{"compound": "InAl₂Bi₃", "space_group": "P3m1", "method": "DFT (r2SCAN)", "bulk elastic modulus [GPa]": 41}
{"compound": "cubic BZO", "method": "DFT (r2SCAN)", "remark": "doubtful: two programs disagree under PBEsol", "bulk elastic modulus [GPa]": 164}
{"compound": "ZrTiWN₃", "space_group": "P3m1", "method": "PET-OMat-S (machine-learned potential)", "bulk elastic modulus [GPa]": 288}
{"compound": "HfNb₃N₄", "space_group": "Pm3̄m", "method": "PET-OMAD-S (machine-learned potential)", "bulk elastic modulus [GPa]": 309}
{"compound": "In₂GaP₃", "space_group": "I4̄m2", "system": "lattice fixed to that of In₂GaAs₃", "method": "DFT (LDA)", "bulk elastic modulus [GPa]": 44}
{"compound": "Cs4SeS4", "space_group": "P-43m", "method": "DFT (PBEsol)", "bulk elastic modulus [GPa]": 14}
{"compound": "HfZrNbN₃", "space_group": "I4mm", "method": "MACE-MPA-0 (machine-learned potential)", "bulk elastic modulus [GPa]": 280}
{"compound": "RuVO₄", "space_group": "P2₁/c", "method": "SevenNet-0 (machine-learned potential)", "bulk elastic modulus [GPa]": 256}